Computed values

ωB97M-V/C-PCM//B3LYP-D4 with no outer waters and a literature proton hydration energy gives [In(C3H2O4)(H2O)4]⁺(aq) = [In(C3H2O4)(OH)(H2O)3](aq) + H⁺(aq) (ligand, in any protonation state: malonate) (remark: the same calculation in ωB97M-V/SMD missed its lab check) a pKa (25 °C) of -4.7. r2SCAN+rVV10 predicts that Mo(CO)6 adsorbed on a full inhibitor layer of 1,3-dimethylimidazol-2-ylidene (bound by IMe → C5H7N2* + ½ H2; 2.6 per nm²), less one molecule per cell, on bare Mo(110) (1.54 nm² cell) has a shortest distance from the molecule's O to the surface's Mo of 2.24 angstrom, an elevation of the precursor's Mo above the highest non-hydrogen atom of the undisturbed layer of 1.9 angstrom and a net molecular charge in the adsorbed state (Bader partitioning) of -0.33 e. r2SCAN+rVV10 predicts that wurtzite GaN with 16.7% Ca and 16.7% Hf on the cation sublattice ((0001) film, biaxial strain ε = +2%, one quasi-random cation arrangement in a Ga32Ca8Hf8N48 cell) has an ECN(N) of 3.6 and a mean bond length at N sites of 2.008 angstrom. ωB97M-V//ωB97X-D3(BJ) predicts that the gas-phase dissociative electron attachment e⁻ + AlH(NMe2)2 → Al(NMe2)2 + H⁻ (remark: not checked against measurements) has a thermodynamic threshold (T = 0 K) of 3.05 eV.